* N2SrTh (No. 166): a search for surface states (r²SCAN) computed in-gap extent of unoccupied surface states below the bulk CBM 0.00 eV, computed extent of occupied surface states into the band gap 0.00 eV, computed part of the energy gap E_g taken up by surface states 0.00 eV
* Bi2O6Sr (No. 162): a search for surface states (r²SCAN) (remark: may differ on a face or cut of like energy) computed in-gap extent of unoccupied surface states below the bulk CBM 0.00 eV, computed extent of occupied surface states into the band gap 0.14 eV, computed part of the energy gap E_g taken up by surface states 0.14 eV
* zinc-blende MgTe: a search for surface states (r²SCAN) computed in-gap extent of unoccupied surface states below the bulk CBM 0.01 eV, computed extent of occupied surface states into the band gap 0.00 eV, computed part of the energy gap E_g taken up by surface states 0.01 eV
* Ge2O7Sr3 (No. 139): a search for surface states (r²SCAN) computed in-gap extent of unoccupied surface states below the bulk CBM 0.00 eV, computed extent of occupied surface states into the band gap 0.00 eV, computed part of the energy gap E_g taken up by surface states 0.00 eV
* AgZn2GaSe4 (I-42m): a search for surface states (r²SCAN) (remark: may differ on a face or cut of like energy) computed in-gap extent of unoccupied surface states below the bulk CBM 0.00 eV, computed extent of occupied surface states into the band gap 0.00 eV, computed part of the energy gap E_g taken up by surface states 0.00 eV
* CdHg2S4Zn (No. 121): a search for surface states (r²SCAN+rVV10) computed in-gap extent of unoccupied surface states below the bulk CBM 0.00 eV, computed extent of occupied surface states into the band gap 0.00 eV, computed part of the energy gap E_g taken up by surface states 0.00 eV
* Ag2CdS2Se2Sn (No. 5): a search for surface states (r²SCAN+rVV10) computed in-gap extent of unoccupied surface states below the bulk CBM 0.00 eV, computed extent of occupied surface states into the band gap 0.00 eV, computed part of the energy gap E_g taken up by surface states 0.00 eV
* 8H-CSi: a search for surface states (r²SCAN) computed in-gap extent of unoccupied surface states below the bulk CBM 0.72 eV, computed extent of occupied surface states into the band gap 0.48 eV, computed part of the energy gap E_g taken up by surface states 1.19 eV
* MgNd2O6Ti (No. 14): a search for surface states (r²SCAN) (remark: may differ on a face or cut of like energy; 4f levels left out) computed in-gap extent of unoccupied surface states below the bulk CBM 0.00 eV, computed extent of occupied surface states into the band gap 0.52 eV, computed part of the energy gap E_g taken up by surface states 0.52 eV
* BaCdFP (No. 129): a search for surface states (r²SCAN+rVV10) computed in-gap extent of unoccupied surface states below the bulk CBM 0.00 eV, computed extent of occupied surface states into the band gap 0.15 eV, computed part of the energy gap E_g taken up by surface states 0.15 eV
* MgZrN2 (I41/amd): a search for surface states (r²SCAN) (remark: may differ on a face or cut of like energy) computed in-gap extent of unoccupied surface states below the bulk CBM 0.00 eV, computed extent of occupied surface states into the band gap 0.37 eV, computed part of the energy gap E_g taken up by surface states 0.37 eV
* dolomite-type BaTi(BO3)2 (R-3): a search for surface states (r²SCAN) (remark: may differ on a face or cut of like energy) computed in-gap extent of unoccupied surface states below the bulk CBM 0.01 eV, computed extent of occupied surface states into the band gap 0.37 eV, computed part of the energy gap E_g taken up by surface states 0.38 eV